{"compound": "YCrO4", "space_group": "I41/amd", "system": "(110) surface, 5.0 Å film", "method": "hybrid DFT (HSE06)", "remark": "doubtful: this k-mesh is coarse for a metal", "electron affinity [eV]": 4.66}
{"compound": "ordered InP0.75As0.25", "space_group": "P3m1, #156", "system": "(11-20) surface plane, 4.2 Å film", "method": "DFT-PBEsol", "electron affinity [eV]": 3.63}
{"compound": "Cd3Hg2S4Te", "space_group": "Imm2", "system": "(100) surface, 8.5 Å film", "method": "r²SCAN+D3(BJ)", "electron affinity [eV]": 4.45}
{"compound": "Ge4S2SeTe", "space_group": "P21/m", "system": "(010) surface, 3.9 Å film", "method": "WC", "electron affinity [eV]": 4.01}